| compound | functional | remark | result |
|---|---|---|---|
| CuS2(110) (Pa-3) deposited on LaCu2(10-11) (P6/mmm) | r2SCAN+rVV10 | - | work of separation 3.82 J/m²; shortest distance across 2.21 Å; contact potential 2.24 eV |
| PrMg(100) (Pm-3m) deposited on Ag2ZnSnS4(001) (I-42m) | r2SCAN+rVV10 | this method failed a lab check: work of separation | work of separation 3.17 J/m² |